DFT results

Pt2FeZr5 (Pbam, No. 55); r2SCAN meta-GGA; volume per atom 19.8 Å³/atom